DFT results

1. vacancy-ordered double perovskite caesium titanium bromide: r2SCAN+rVV10 volume 33.2 Å^3/atom
2. TaCsB2O6 [Cm, monoclinic]: r2SCAN+rVV10 ΔEf -2.82 eV/atom
3. MnCoF8 [P-1, triclinic]: r2SCAN+U ΔEf -2.05 eV/atom
4. Ga2BeS4 [I-4, tetragonal]: DFT-r2SCAN volume 19.2 Å^3/atom
5. CuZn2GaSe4 [P-42c]: r2SCAN+rVV10 volume 21.9 Å^3/atom
6. VNaTeO6 [R3, rhombohedral]: DFT-r2SCAN volume 11.3 Å^3/atom
7. Pb2Y2La4C [I4/mmm, tetragonal]: r2SCAN+rVV10 calculated density 7.66 g/cm^3, energy relative to competing phases 52 meV per atom, cohesive energy 4.95 eV/atom, D(EF) 0.76 per eV per atom
8. In2NaSb [P2_12_12_1, orthorhombic]: DFT-r2SCAN volume 30.2 Å^3/atom
9. TaLiN2 [I4_1/amd, tetragonal]: DFT-PBE calculated density 8.79 g/cm^3, energy relative to competing phases -59 meV per atom, cohesive energy 6.15 eV/atom
10. Na4Rb2Te3 [I4/mmm, tetragonal]: DFT-r2SCAN total magnetic moment per atom 0.00 μ_B/atom
11. PdRhFe2 [I4/mmm, tetragonal]: DFT-r2SCAN total magnetic moment per atom 1.96 μ_B/atom
12. BeGeF4 [R3, rhombohedral]: HSE06+D3 calculated band gap Eg 6.54 eV
13. CsCl-type barium monoselenide: HSEsol calculated band gap Eg 1.92 eV; vs measured: BaSe (NaCl structure, Fm-3m): band gap 3.42 eV (2 K, indirect, X-Gamma)
14. Ta3Cs2I9 [C2/m, monoclinic]: rev-vdW-DF2 total magnetic moment per atom 0.00 μ_B/atom
15. Na3As-type tripotassium arsenide [P6_3/mmc, hexagonal]: DFT-PBE calculated density 2.07 g/cm^3, energy relative to competing phases -81 meV per atom, cohesive energy 1.73 eV/atom; vs measured: density 2.14 g/cm³ (hexagonal, calculated from crystal structure)
16. Li2MnS2 [Ibam]: DFT-PBE ΔEf -1.04 eV/atom